DFT results

AsGa4P3 [No. 38] was studied in GGA-PBE, where its density equals 4.308 g/cm³, its mean distance to the nearest neighbour equals 2.395 Å, its lattice constant a equals 3.935 Å, its lattice constant b equals 7.869 Å, its lattice constant c equals 11.12 Å and its mean distance from the As site to its 4 nearest neighbours equals 2.449 Å. MgGeSi2O6 [R3] was studied in rev-vdW-DF2, where its lattice constant a equals 4.733 Å, its lattice constant c equals 18.05 Å, its density equals 3.545 g/cm³ and its mean distance to the nearest neighbour equals 1.819 Å. Within PET-OMat-S (machine-learned potential), ZrMoSe5 [Pm] (at 2.5 GPa) (remark: doubtful: the cells may differ in a second way, such as a distortion that only some of them made, so their differences needn't come from the stated change) is found to have a volume of 25.5 Å³/atom. Measurements on BaTiO3 (R3m) find a static permittivity of 500 (trigonal perovskite, 173 to 203 K, approximate, below 100 MHz). rhombohedral barium titanium oxide [No. 160] was studied in GGA-PBEsol, where its static dielectric constant equals 48.5. Within HSE, LiPbH3 [Pm-3m] (on the lattice of LiBaH3) is found to have a calculated smallest direct gap of 2.525 eV. Ba3Ti2SnO9 [Cmmm] (-2.4% uniaxial strain along [100]) was studied in rigid-ion Morse (force field), where its energy relative to the unstrained cell equals 6.069 meV/atom and its uniaxial stress, positive in tension equals -6.239 GPa. Mg4S2SeTe [No. 156] was studied in HSE, where its calculated smallest direct gap equals 2.219 eV. Y2ScGaN4 (yttrium scandium gallium nitride) [No. 99] was studied in GGA-PBEsol (remark: doubtful), where its lowest optical phonon at the zone centre (negative if imaginary) equals -220.3 cm⁻¹.